DFT results

- ThAl$_{2}$Ge$_{2}$ [P$\bar{3}$m1, trigonal]: r²SCAN E$_{f}$ -0.39 eV per atom
- InNbF$_{6}$ [P4$_{2}$/mcm, tetragonal]: r2SCAN+rVV10 E$_{f}$ -3.02 eV per atom
- KBe$_{2}$Br$_{3}$Cl$_{2}$ [C2, monoclinic]: r2SCAN+rVV10 E$_{f}$ -1.53 eV per atom
- K$_{2}$IrTlH$_{6}$ [Fm$\bar{3}$m, cubic]: r2SCAN+rVV10 E$_{f}$ -0.32 eV per atom
- Na2ZnSiO4 [Pc]: r²SCAN E$_{f}$ -2.35 eV per atom
- Ba$_{2}$CuO$_{2}$Br [R$\bar{3}$m, rhombohedral]: optB86b-vdW E$_{f}$ -2.18 eV per atom
- Mg$_{5}$Ga$_{2}$Sn [P4/mmm, tetragonal]: r²SCAN E$_{f}$ -0.12 eV per atom
- Sr$_{4}$N$_{2}$HBr [R$\bar{3}$m, rhombohedral]: HSE06 E$_{f}$ -0.98 eV per atom
- BiScB$_{2}$S$_{6}$ [R$\bar{3}$, rhombohedral]: r2SCAN+rVV10 E$_{f}$ -0.84 eV per atom
- Hf$_{2}$TaGe$_{2}$ [P4/mbm, tetragonal]: r²SCAN E$_{f}$ -0.71 eV per atom
- NaSn$_{2}$Sb$_{2}$ [R$\bar{3}$m, rhombohedral]: r2SCAN+rVV10 E$_{f}$ -0.20 eV per atom
- calcium carbonate [P1, triclinic]: r²SCAN E$_{f}$ -2.42 eV per atom [experiment: CaCO3 (trigonal, R-3c): formation enthalpy -1207 kJ/mol]
- Ta$_{2}$MoB$_{2}$ [P4/mbm, tetragonal]: r²SCAN E$_{f}$ -0.77 eV per atom
- CaTl$_{3}$O [P4/mmm, tetragonal]: r2SCAN+rVV10 E$_{f}$ -1.23 eV per atom
- Ru$_{3}$RhB$_{6}$ [P3m1, trigonal]: r²SCAN E$_{f}$ -0.31 eV per atom
- ThSbSe [Immm]: r²SCAN E$_{f}$ -1.47 eV per atom
- Rb$_{6}$Na$_{2}$Sb$_{2}$S$_{9}$ [P$\bar{3}$m1, trigonal]: r²SCAN E$_{f}$ -0.93 eV per atom
- RbBaBi [P6$_{3}$/mmc, hexagonal]: r2SCAN+rVV10 E$_{f}$ -0.93 eV per atom
- GaRhO$_{3}$ [Pna2$_{1}$, orthorhombic]: r²SCAN E$_{f}$ -1.44 eV per atom
- LiSi6As3 [Cc]: r²SCAN E$_{f}$ -0.15 eV per atom
- thallium(III) selenide [C2/c, monoclinic]: r²SCAN E$_{f}$ -0.26 eV per atom
- Ti2Ir [I4/mmm]: r²SCAN E$_{f}$ -0.78 eV per atom
- RbNaHfO$_{3}$ [Cmcm, orthorhombic]: r2SCAN+rVV10 E$_{f}$ -2.78 eV per atom
- AuTlPo [Pmma]: r2SCAN+rVV10 E$_{f}$ -0.10 eV per atom